Calculated properties

| crystal | space group | system | theory | work function [eV] |
|---|---|---|---|---|
| Nb₂AsP (100) surface | Pmm2 | film thickness 5.1 Å | PBEsol | 4.55 |
| δ-AuSn (101̄0) surface | - | film thickness 15.0 Å | r2SCAN | 4.32 |
| Ta₂NbGe₆ (001) surface | C222 | film thickness 13.5 Å | PBEsol | 4.41 |
| FeCo₅ (112̄0) surface | P6̄m2 | film thickness 7.4 Å | PBEsol | 4.40 |